Compound & Space group & Theory & Result & experimental value \\
\hline
Mg3N2 & Ia-3 & r2SCAN meta-GGA & calculated direct gap E$_g$^dir 2.22 eV & band gap = 2.8 eV (anti-bixbyite) \\
Na$_2$UO$_2$(BO$_3$) & No. 63 & HSE06 hybrid DFT & calculated direct gap E$_g$^dir 3.57 eV; calculated band gap with SOC 3.35 eV; crystallographic density D$_x$ 5.37 g/cm3; signed distance to the hull of all other phases (positive above) -14 meV/atom & - \\